DFT results

bcc W Σ9(114)[1-10] symmetric tilt grain boundary containing interstitial O, O at one atom per 0.21 nm² of GB, loading along the GB normal at 0 K, no Poisson relaxation, 34-site bicrystal cell, narrowest dimension 4.5 Å, GB separation 13 Å, strain from clean bicrystal length L0, σ > 0 in tension
functional: DFT (r2SCAN)
normal stress (at 0% strain): -7.1 GPa
normal stress (at 3% strain): 6.6 GPa
normal stress (at 6% strain): 17.6 GPa
normal stress (at 9% strain): 22.1 GPa
normal stress (at 12% strain): 25.5 GPa
normal stress (at 13.5% strain): 26.9 GPa

Re substituting for Mo at the Σ9 (114)[1-10] symmetric tilt grain boundary in bcc Mo, one Re atom per 0.21 nm² of boundary, pulled along its normal at 0 K with the lateral lattice held, 36-site bicrystal 4.5 Å across at its narrowest with boundaries 14 Å apart, strain counted from the clean bicrystal's length, tension positive
functional: RPBE
remark: not fully relaxed
normal stress (at 14.25% strain): 18.9 GPa
normal stress (at 15% strain): 16.5 GPa

Ge_Cu substitutional defect at the Σ5(210)[001] STGB in fcc Cu, Ge at one atom per 0.14 nm² of GB, loading along the GB normal at 0 K, no Poisson relaxation, 30-site bicrystal cell, narrowest dimension 3.6 Å, GB separation 12 Å, strain from clean bicrystal length L0, σ > 0 in tension
functional: DFT (r2SCAN)
remark: not fully relaxed
normal stress (at 14.25% strain): 8.9 GPa
normal stress (at 15% strain): 9.6 GPa

(10-12)[1-210] symmetric tilt grain boundary in hcp Ru, tension along z (GB normal) at 0 K, εxx = εyy = 0, 32-site bicrystal, min. width 2.7 Å, inter-GB distance 13 Å, ENCUT = 450 eV, εzz referred to the pure bicrystal length, σzz > 0 for tension
functional: RPBE
normal stress (at 16.5% strain): 33.4 GPa
normal stress (at 17.25% strain): 33.4 GPa